DFT results

Crystal; Symmetry; Case; Method; Remark; Phosphorus Bader net charge at a total defect charge of -2 [e]
Al₇BN₈; Cm, #8; P substituting for N (P_N), an ordered alloy, on the 2a site with 1 B + 3 Al neighbours at a mean 1.83 Å; r2SCAN; "this charge state isn't settled; may be far off, from a poor partition"; -2.10